DFT results

[r2SCAN+rVV10 on r2SCAN geometries] MoSi2 (I4/mmm), cleavage through a sheet of As on Si sites in the (001) plane, C11b structure, 2.44 As per nm² or 1 per 4 primitive cells of the plane, neutral cell, cut between atomic planes 1.33 Å apart, with Si outermost on both sides (remark: not checked against measurements): change in the rigid work of separation per As atom (from the pure crystal's) = -1.57 eV, peak traction (in rigid separation, estimated at r2SCAN's peak opening) = 33.8 GPa, relative change in the peak traction (from the pure crystal's, estimated at r2SCAN's peak opening) = -6.9 %